First-principles data

With ωB97M-V//ωB97X-D3(BJ), we obtain for gaseous Zr(NCO)3 (name: tris(isocyanato)zirconium) (remark: not checked against measurements; a ground state's spin is unsure) an EA (adiabatic) of 1.52 eV.